Computed values

O at the Σ5 (001) twist grain boundary in fcc Al (1.25 solute atoms per nm²) was studied in DFT (r2SCAN) (remark: this method missed its lab check), where its most negative segregation energy among the sites, from the most stable site in bulk Al (negative = attractive) equals -0.19 eV.